Computed values

| Compound | Space group | System | Functional | Remark | Formation energy [eV/atom] | experiment |
|---|---|---|---|---|---|---|
| AuHg3 | Pm-3n | - | PET-OMat-S (machine-learned potential) | - | 0.14 | - |
| HgPdSi2 | Cmcm | - | PBE | - | 0.02 | - |
| Mn2IrCoGe2 | P-6m2 | - | PBEsol | - | -0.17 | - |
| Mg5Cu2O7 | C2/m | - | optB86b-vdW | doubtful: it includes the strain energy of another functional's geometry | -2.29 | - |
| InTaS2Se2 | Pm | - | PET-MAD-S 1.6+D3(BJ) (machine-learned potential) | - | -0.84 | - |
| HfMo2N3 | P-3m1 | - | SevenNet-l3i5 (machine-learned potential) | - | -0.72 | - |
| GaB3N2As2 | P3m1 | - | SCAN | doubtful: it includes the strain energy of another functional's geometry | 0.43 | - |
| HfPtTe4 | P2/m | - | PBE+D3(BJ) | - | -0.47 | - |
| HfTa4NbC6 | P3m1 | - | WC | - | -0.74 | - |
| HfZrTi2O8 | Pmm2 | - | PBEsol | - | -3.25 | - |
| RuFe | Cm | - | PBE+rVV10L | doubtful: it includes the strain energy of another functional's geometry | 0.19 | - |
| HfZrO4 | Pmn21 | - | MS2 | doubtful: it includes the strain energy of another functional's geometry | -3.64 | - |
| InGaAlN3 | P3m1 | - | PET-OMat-S (machine-learned potential) | - | -0.55 | - |
| SnGe | P63/mmc | - | PBEsol | - | 0.14 | - |
| CaCd2AsBi | P3m1 | - | PW91 | doubtful: it includes the strain energy of another functional's geometry | -0.43 | - |
| HgCd2S3 | P63mc | - | PBE | - | -0.46 | - |
| YScO3 | P63/mmc | - | MS2 | doubtful: it includes the strain energy of another functional's geometry | -3.73 | - |
| SnGeTe4 | - | isolated sheet | PBE | doubtful: it includes the strain energy of another functional's geometry | 0.04 | - |
| Al2SiO5 | C2/c | - | optB88-vdW | doubtful: it includes the strain energy of another functional's geometry | -3.11 | Al2SiO5 (phase not stated): formation enthalpy = -3.3558 eV/atom (298 K) |
| WP | P-6m2 | - | MACE-MPA-0 (machine-learned potential) | - | -0.33 | - |
| M-type LuTaO4 | C2/c | - | SevenNet-0 (machine-learned potential) | - | -3.32 | - |
| Ti3Si5C8 | P-4 | - | LDA | - | -0.07 | - |
| MgLu4Pd2Zn | R-3m | - | WC | doubtful: it includes the strain energy of another functional's geometry | -0.51 | - |
| CuScSn2O6 | Amm2 | - | PBEsol | - | -1.61 | - |